Calculated properties

Calculations on Ta2O5 (space group Cm) (+1.6% uniaxial strain along [001]) with DFT-PBE yield a mean electron mass of 2.29 electron masses.
With DFT-PBEsol, we obtain for Li4SrSe2Cl2 (space group P4/mmm) a mean electron mass of 0.73 electron masses.
Calculations on KMgLuN2 (space group P-4m2) (pressurized to 3 GPa) with DFT-PBE yield a mean electron mass of 0.32 electron masses.
Calculations on LaSc2In2N5 (space group R3m) with DFT-PBE yield a mean electron mass of 0.66 electron masses.
With vdW-DF-cx, we obtain for zinc silicon nitride (space group P3m1) a mean electron mass of 0.23 electron masses.
Calculations on K4ZnP2 (space group C2221) ((001) in-plane biaxial strain of +4.5%) with DFT-r2SCAN yield a mean electron mass of 0.27 electron masses.
With LAK, we obtain for WMoS3Se (space group P3m1) (+2.4% biaxial strain in the (0001) plane, other dimensions held) a mean electron mass of 0.40 electron masses.
With DFT-PBEsol, we obtain for KBaZrNbO6 (space group F-43m) (+1.6% biaxial strain in the (001) plane, other dimensions held) a mean electron mass of 0.49 electron masses.
With DFT (LDA), we obtain for a 2D slab of WMoO6 (+0.8% in-plane biaxial strain) a mean electron mass of 0.61 electron masses.
With PBE+D3(BJ), we obtain for cubic CsO4Cl (space group F-43m) (-0.5% uniaxial strain along [110]) a mean electron mass of 0.57 electron masses.
Calculations on Li8SiGeO8 (space group Amm2) (under uniaxial strain of -0.5% in the [010] direction) with DFT-PBE yield a mean electron mass of 0.65 electron masses.
With GLLB-SC, we obtain for aluminum arsenide (under biaxial strain of +1% in the (001) plane, other dimensions fixed) (remark: doubtful: the result may have an error that comes from the set-up or the analysis) a mean electron mass of 0.35 electron masses. Experiment gives unstrained AlAs (F-43m) an electron mass of 0.71 m_e (density-of-states, X minimum).
With DFT-r2SCAN, we obtain for ZrSn2SiO8 (space group P3m1) (using the TiSn2SiO8 cell parameters) a mean electron mass of 0.74 electron masses.
Calculations on Mg5ZnO6 (space group P31m) (strained +1.5% in shear between [11-20] and [0001]) with DFT-PBEsol yield a mean electron mass of 0.31 electron masses.
Calculations on Sc2InN3 (space group P-3m1) (+1% uniaxial strain along [0001]) with DFT-PBEsol yield a mean electron mass of 0.48 electron masses.
Calculations on KCsClI (space group P4/mmm) (at 2 GPa) with DFT-PBEsol yield a mean electron mass of 0.39 electron masses.